First-principles data

Calculations on Y6Bi5Te7 [Pmm2] with r2SCAN+rVV10 yield a resistivity times mean free path, along the worst axis of 963.0 10⁻¹⁶ Ω m².